At the transition-state theory on r2SCAN+rVV10 level, the reaction O-H* + HfCl4 → O-HfCl3* + HCl at a full inhibitor layer of bis(dimethylamino)dimethylsilane (bound by SiMe2(NMe2)2 + H* → SiC4H12N* + C2H7N; 2.0 per nm²), less one molecule per cell, on amorphous TiO2 with 4.1 OH per 100 Å² of surface (1.46 nm² cell, gas at 10 Pa) (remark: not checked against measurements; from a constrained structure, not a true saddle; one patch of a glass that a learned potential made; with estimated vibrations) shows an Arrhenius activation energy of the reaction from the adsorbed state at 250 °C of 0.35 eV, a log10 A (s⁻¹), reaction from the adsorbed state, 250 °C of 13.1, a log10 of the first-order rate constant for reaction of the adsorbed species, in s⁻¹, at 250 °C of 9.7 and a log10 of the reaction probability per surface collision at 250 °C of 0.0.
At the transition-state theory on ωB97M-V//r2SCAN+rVV10 level, the reaction WF5* + H2 → WHF4* + HF on amorphous SiO2 with 4.1 OH per nm² plus the O-WF5* groups left by O-H* + WF6 → O-WF5* + HF (1.45 nm² cell, gas at 10 Pa) (remark: not checked against measurements; one patch of a glass that a learned potential made; the reference surface relaxed to a lower form; the slab has a lower form) shows an Arrhenius activation energy of the reaction from the adsorbed state at 250 °C of 1.73 eV, a log10 of the first-order rate constant for reaction of the adsorbed species, in s⁻¹, at 250 °C of -6.9, a decadic logarithm of the reverse reaction rate constant, k in s⁻¹, at 250 °C of 7.4 and a log10 of the reaction probability per surface collision at 250 °C of -19.7.
According to transition-state theory on r2SCAN+rVV10, the reaction Ru(EtCp)2 → C14H17Ru* + H* (by C-H scission; Ru(EtCp)2 = bis(ethylcyclopentadienyl)ruthenium) at a full inhibitor layer of hexafluoroacetylacetone (enol) (bound by Hhfac → C5HO2F6* + ½ H2; 2.7 per nm²) on clean copper (111) surface (1.48 nm² cell, gas at 10 Pa) (remark: not checked against measurements; the inhibitors move aside, over an unknown barrier; with estimated vibrations) has an Arrhenius activation energy of the reaction from the adsorbed state at 250 °C of 1.30 eV, a log10 A (s⁻¹), reaction from the adsorbed state, 250 °C of 13.9, a log10 of the first-order rate constant for reaction of the adsorbed species, in s⁻¹, at 250 °C of 1.3, a decadic logarithm of the reverse reaction rate constant, k in s⁻¹, at 250 °C of 6.8 and a log10 of the reaction probability per surface collision at 250 °C of -11.3.
At the transition-state theory on rev-vdW-DF2//r2SCAN+rVV10 level, the reaction O-H* + Ru(tmm)(CO)3 → O-Ru(CO)3(tmm·H)* (Ru(tmm)(CO)3 = tricarbonyl(trimethylenemethane)ruthenium) at a full inhibitor layer of bis(dimethylamino)dimethylsilane (bound by SiMe2(NMe2)2 + H* → SiC4H12N* + C2H7N; 1.7 per nm²), less one molecule per cell, on amorphous HfO2 with 6.7 OH per nm² (1.19 nm² cell, gas at 10 Pa) (remark: not checked against measurements; one patch of a glass that a learned potential made; with estimated vibrations) shows an Arrhenius activation energy of the reaction from the adsorbed state at 250 °C of 1.59 eV, a log10 of the first-order rate constant for reaction of the adsorbed species, in s⁻¹, at 250 °C of -3.7, a decadic logarithm of the reverse reaction rate constant, k in s⁻¹, at 250 °C of 3.6 and a log10 of the gross forward rate per site in s⁻¹ at 250 °C, not corrected for the reverse reaction of -9.6.
According to transition-state theory on optB88-vdW//r2SCAN+rVV10, the reaction N-H* + HfCl4 → N-HfCl3* + HCl at a full inhibitor layer of CF3COOH (bound by CF3COOH + NH2* → C2O2F3* + NH3; 3.4 per nm²), less one molecule per cell, on a-Si3N4 surface bearing 4.3 NH2 groups and 4.3 NH groups per nm² (1.16 nm² cell, gas at 10 Pa) (remark: not checked against measurements; its edge-sharing tetrahedra may be unusually reactive; one patch of a glass that a learned potential made; the slab has a lower form; with estimated vibrations) has an Arrhenius activation energy of the reaction from the adsorbed state at 250 °C of 0.90 eV, a log10 of the first-order rate constant for reaction of the adsorbed species, in s⁻¹, at 250 °C of 4.4, a decadic logarithm of the reverse reaction rate constant, k in s⁻¹, at 250 °C of 11.1, an activation energy from the local Arrhenius slope for gaseous product desorption at 250 °C of 0.33 eV, a log10 of the rate coefficient for desorption of the gaseous product in s⁻¹ at 250 °C of 12.6 and a log10 of the reaction probability per surface collision at 250 °C of -3.5.
According to transition-state theory on optB88-vdW//r2SCAN+rVV10, the reaction Ru(PhEt)(Et-chd) → Ru(PhEt)* + Et-chd* (Ru(PhEt)(Et-chd) = (1-ethyl-1,4-cyclohexadiene)(ethylbenzene)ruthenium) at a full inhibitor layer of trimethoxy(propyl)silane (bound by Si(nPr)(OMe)3 → SiC5H13O2* + CH3O*; 1.7 per nm²), less one molecule per cell, on bare TiN(100) (1.78 nm² cell, gas at 10 Pa) (remark: not checked against measurements; from a constrained structure, not a true saddle; the top may be a constrained point on the way into the layer; with estimated vibrations) has an Arrhenius activation energy of the reaction from the adsorbed state at 250 °C of 1.24 eV, a log10 of the first-order rate constant for reaction of the adsorbed species, in s⁻¹, at 250 °C of 3.7, a decadic logarithm of the reverse reaction rate constant, k in s⁻¹, at 250 °C of -6.4 and a log10 of the reaction probability per surface collision at 250 °C of -3.5.
At the transition-state theory on optB88-vdW//r2SCAN+rVV10 level, the reaction [C2H5O]* + Mo(NtBu)2(NMe2)2 → NMe2* + [C2H5O]Mo(NtBu)2(NMe2) (Mo(NtBu)2(NMe2)2 = bis(tert-butylimido)bis(dimethylamido)molybdenum) at a full inhibitor layer of ethanol (bound by EtOH → C2H5O* + ½ H2; 6.7 per nm²) on clean tungsten (110) surface (1.48 nm² cell, gas at 10 Pa) (remark: not checked against measurements; a higher saddle may lie on the way; an inhibitor lifts off the surface, over an unknown barrier; from a constrained structure, not a true saddle; with estimated vibrations) shows an Arrhenius activation energy of the reaction from the adsorbed state at 250 °C of 2.76 eV, a log10 of the first-order rate constant for reaction of the adsorbed species, in s⁻¹, at 250 °C of -17.3, a decadic logarithm of the reverse reaction rate constant, k in s⁻¹, at 250 °C of -3.9 and a log10 of the reaction probability per surface collision at 250 °C of -27.8.
According to transition-state theory on optB88-vdW//r2SCAN+rVV10, the reaction Hf(NMe2)4 → C8H23HfN4* + H* (by C-H scission; Hf(NMe2)4 = tetrakis(dimethylamido)hafnium) at a full inhibitor layer of acetic acid (bound by AcOH → C2H3O* + O* + ½ H2; 3.9 per nm²) on bare Mo(110) (1.54 nm² cell, gas at 10 Pa) (remark: not checked against measurements; with estimated vibrations) has an Arrhenius activation energy of the reaction from the adsorbed state at 250 °C of 0.78 eV, a log10 of the first-order rate constant for reaction of the adsorbed species, in s⁻¹, at 250 °C of 1.6 and a log10 of the reaction probability per surface collision at 250 °C of -8.2.
At the transition-state theory on r2SCAN+rVV10 level, the reaction Hf(NMe2)4 → Hf(NMe2)3* + NMe2* (Hf(NMe2)4 = tetrakis(dimethylamido)hafnium) at a full inhibitor layer of 1,2,4-triazole (bound by triazole → C2H3N3*; 3.8 per nm²), less one molecule per cell, on clean ruthenium (0001) surface (1.57 nm² cell, gas at 10 Pa) (remark: not checked against measurements; from a constrained structure, not a true saddle; the inhibitors move aside, over an unknown barrier; the rate leaves out the wait in a deeper state, so may be far too fast; the top may be a constrained point on the way into the layer; with estimated vibrations) shows an Arrhenius activation energy of the reaction from the adsorbed state at 250 °C of 0.16 eV, a log10 A (s⁻¹), reaction from the adsorbed state, 250 °C of 12.1, a log10 of the first-order rate constant for reaction of the adsorbed species, in s⁻¹, at 250 °C of 10.5, a decadic logarithm of the reverse reaction rate constant, k in s⁻¹, at 250 °C of 2.9 and a log10 of the gross forward rate per site in s⁻¹ at 250 °C, not corrected for the reverse reaction of 4.0.
According to transition-state theory on r2SCAN+rVV10, the reaction O-H* + MoO2Cl2 → O-MoO2Cl* + HCl at a full inhibitor layer of 2,2,6,6-tetramethyl-3,5-heptanedione (enol) (bound by Hthd + OH* → C11H19O2* + H2O; 1.8 per nm²), less one molecule per cell, on amorphous Al2O3 with 7.2 OH per 100 Å² of surface (1.11 nm² cell, gas at 10 Pa) (remark: not checked against measurements; one patch of a glass that a learned potential made; the slab has a lower form; with estimated vibrations) has an Arrhenius activation energy of the reaction from the adsorbed state at 400 °C of 0.67 eV, a log10 A (s⁻¹), reaction from the adsorbed state, 400 °C of 13.2, a log10 of the first-order rate constant for reaction of the adsorbed species, in s⁻¹, at 400 °C of 8.2, a decadic logarithm of the reverse reaction rate constant, k in s⁻¹, at 400 °C of 10.6, an activation energy from the local Arrhenius slope for gaseous product desorption at 400 °C of 0.42 eV and a log10 A (s⁻¹) for desorption of the gaseous product at 400 °C of 15.4.
According to transition-state theory on HSE06-D3(BJ)//r2SCAN+rVV10, the reaction O-H* + HfCl4 → O-HfCl3* + HCl on Si(100)-(2×1), with one OH and one H on each dimer, and every OH on the same side of the row (1.18 nm² cell, gas at 10 Pa) (remark: r2SCAN+rVV10 missed its lab check on sticking probabilities) has an Arrhenius activation energy of the reaction from the adsorbed state at 250 °C of 0.62 eV, a log10 of the first-order rate constant for reaction of the adsorbed species, in s⁻¹, at 250 °C of 6.5, a decadic logarithm of the reverse reaction rate constant, k in s⁻¹, at 250 °C of 11.3 and a log10 of the reaction probability per surface collision at 250 °C of 0.0.
At the transition-state theory on rev-vdW-DF2//r2SCAN+rVV10 level, the reaction O-H* + HfCl4 → O-HfCl3* + HCl at a full inhibitor layer of butanethiol (bound by BuSH + OH* → C4H9S* + H2O; 3.1 per nm²), less one molecule per cell, on amorphous Ta2O5 with 4.7 OH per nm² (1.27 nm² cell, gas at 10 Pa) (remark: not checked against measurements; an unconfirmed saddle; one patch of a glass that a learned potential made; the slab has a lower form; with estimated vibrations) shows an Arrhenius activation energy of the reaction from the adsorbed state at 250 °C of 0.71 eV, a log10 of the first-order rate constant for reaction of the adsorbed species, in s⁻¹, at 250 °C of 6.3, a decadic logarithm of the reverse reaction rate constant, k in s⁻¹, at 250 °C of 12.3 and a log10 of the reaction probability per surface collision at 250 °C of 0.0.
According to transition-state theory on rev-vdW-DF2//r2SCAN+rVV10, the reaction Ru(tmm)(CO)3 → C7H5O3Ru* + H* (by C-H scission; Ru(tmm)(CO)3 = tricarbonyl(trimethylenemethane)ruthenium) at a full inhibitor layer of 3-hexyne (bound by hexyne → C6H9* + ½ H2; 3.4 per nm²), less one molecule per cell, on clean cobalt (0001) surface (1.47 nm² cell, gas at 10 Pa) (remark: not checked against measurements; an unconfirmed saddle; the reference layer relaxed to a lower form; with estimated vibrations) has an Arrhenius activation energy of the reaction from the adsorbed state at 250 °C of 0.93 eV, a log10 of the first-order rate constant for reaction of the adsorbed species, in s⁻¹, at 250 °C of 4.1, a decadic logarithm of the reverse reaction rate constant, k in s⁻¹, at 250 °C of 10.0 and a log10 of the reaction probability per surface collision at 250 °C of -5.7.